DFT results

Formula, Space group, Case, Functional, Result
ordered Zn0.375Hg0.625Se0.5Te0.5, P3m1, "Cm ordering, 50% unlike pairs", DFT-PBEsol, Debye temperature from elastic constants 164.0 K
trirutile MgBi2O6, -, -, MACE-MPA-0 (machine-learned potential), V/N 13 Å^3/atom